DFT results

Formula; System; Functional; Remark; Activation barrier (from the adsorbed state) [eV]; Transition-state energy (relative to the separated reactants) [eV]; Reverse barrier (from the adsorbed products) [eV]; Overall barrier (largest rise from any state to a later one, desorption included) [eV]
α-cristobalite SiO2(101) with 4.9 F per nm²; ligand transfer F* + NbCl5 → Cl* + NbFCl4, which hands Cl to a top Si atom (originally bonded to 3 O and 1 F), 1.63 nm² cell; RPBE//r2SCAN+rVV10; "r2SCAN+rVV10 missed its lab check on barriers; a higher saddle may lie on the way"; 1.36; 1.73; 1.10; 1.73